Computed values

Ba3SeS2 [P-3m1] by r²SCAN+rVV10 -> c_v at 298 K 0.261 J/(g K)
Sr6MgRu2O12 [C2/m] by r2SCAN -> r.m.s. amplitude of vibration of ruthenium parallel to the a axis at 298 K 0.052 Å, √⟨u_b²⟩ of Ru at 298 K 0.052 Å, square root of the c-axis mean-square displacement (MSD) of Ru at 298 K 0.059 Å, r.m.s. amplitude of vibration of oxygen parallel to the a axis at 298 K 0.092 Å, √⟨u_b²⟩ of O at 298 K 0.094 Å, square root of the c-axis mean-square displacement (MSD) of O at 298 K 0.087 Å
RhPS4 [P-1] by r²SCAN + SOC (remark: The undoped crystal's own electrons and holes change the coefficient by 10 μV/K or more up to 10¹⁸ per cm³ at 900 K, and the second set's often at heavier doping and lower temperature too. Those values hang on the gap, and on giving electrons and holes the same relaxation time. r2SCAN usually makes a gap too narrow. HSE06 gives these bands a gap of 2.11 eV) -> intrinsic thermopower at 900 K 7 μV K⁻¹
BaSr2(AsO4)2 [R-3m], p-type conduction by HSE06 + SOC (remark: The holes are so heavy that they may hop rather than move in bands, which the calculation assumes) -> Seebeck coefficient α for a doping density of 1e+18/cm³ at 300 K 771 μV K⁻¹, Seebeck coefficient α for a doping density of 1e+19/cm³ at 300 K 573 μV K⁻¹, Seebeck coefficient α for a doping density of 1e+20/cm³ at 300 K 377 μV K⁻¹, Seebeck coefficient α for a doping density of 1e+21/cm³ at 300 K 197 μV K⁻¹